Crystal & System & Theory & Remark & per-cell gain in infrared absorption intensity, given as that of one equally tall line [km/mol] \\
\hline
bare silicon (001) surface with a 2×1 reconstruction & gain peak (mostly the Si-H stretch of SiH bonded to C and two Si) in the infrared difference spectrum (after less before, reacting groups only, field normal to the surface, 20 cm-1 line width) of the step SiH2Cl2(g) → SiHCl2* + H* (at the two atoms of one dimer (bare Si and bare C)), 2.4 nm² supercell & r2SCAN+rVV10 & not checked against measurements; this method's intensities are noisy on Si and Ge, and weak ones by twofold or more; the product may have lower forms & 11 \\
bare α-quartz SiO2(0001), closed by siloxane bridges & gain peak (mostly the N-C stretch of CH2 bonded to C and N) in the infrared difference spectrum (after less before, reacting groups only, field normal to the surface, 20 cm-1 line width) of the step Hf(NEtMe)4 → Hf(NEtMe)3* + NEtMe*, 1.4 nm² supercell & r2SCAN+rVV10 & not checked against measurements; the product may have lower forms & 22 \\
hydroxylated α-Al2O3(0001), with 15.3 bridging OH per nm² & gain peak (mostly the O-H stretch of hydrogen-bonded OH bonded to two Al; the 3rd highest in wavenumber of 3 such) in the infrared difference spectrum (after less before, reacting groups only, field normal to the surface, 20 cm-1 line width) of the step O-H* + MoF6 → O-MoF5* + HF, 1.4 nm² cell & r2SCAN+rVV10 & not checked against measurements; the product may have lower forms & 7.1 \\
β-Si$_{3}$N$_{4}$(0001) with 6.0 NH$_{2}$/nm² and 6.0 NH/nm² & gain peak (mostly the symmetric N-H stretch of weakly hydrogen-bonded NH2 bonded to Si) in the infrared difference spectrum (after less before, reacting groups only, field normal to the surface, 20 cm-1 line width) of the step N-H* + SiMe3Cl → N-SiMe3* + HCl, 1.5 nm² supercell & r2SCAN+rVV10 & not checked against measurements; the product may have lower forms & 1.3 \\
Ge(100)-(2×1), with one OH and one H on each dimer, and every OH on the same side of the row & gain peak (mostly the O-H stretch of weakly hydrogen-bonded OH bonded to Ge; the lower in wavenumber of 2 such) in the infrared difference spectrum (after less before, reacting groups only, field normal to the surface, 20 cm-1 line width) of the step O-H* + SiMe3(NMe2) → O-SiMe3* + HNMe2, 1.3 nm² cell & r2SCAN+rVV10 & not checked against measurements; this method's intensities are noisy on Si and Ge, and weak ones by twofold or more; the product may have lower forms & 7.8 \\
4H-SiC(0001):OH (1 OH per top Si) & gain peak (mostly the O-H stretch of weakly hydrogen-bonded OH bonded to Si) in the infrared difference spectrum (after less before, reacting groups only, field normal to the surface, 20 cm-1 line width) of the step O-H* + SiMe3(NMe2) → O-SiMe3* + HNMe2, 1.0 nm² supercell & r2SCAN+rVV10 & not checked against measurements; an idealized termination; the product may have lower forms & 19 \\
hydroxylated monoclinic HfO2(-111), with 2.3 terminal OH and 2.3 bridging OH per nm² & gain peak (mostly the umbrella of CH3 bonded to Si) in the infrared difference spectrum (after less before, reacting groups only, field normal to the surface, 20 cm-1 line width) of the step O-H* + SiMe2(NMe2)2 → O-SiMe2(NMe2)* + HNMe2, 1.3 nm² cell & r2SCAN+rVV10 & not checked against measurements; the product may have lower forms & 32 \\